B19 RhMo (Pmma), +3% shear strain between [100] and [001] | GGA-PBEsol | lowest ω<sub>opt</sub>(Γ) (< 0 if imaginary): 102.7 cm⁻¹
Ru<sub>4</sub>CrTa<sub>3</sub> (Im-3m) | GGA-PBEsol | ΔE<sub>f</sub>: -0.2 eV/atom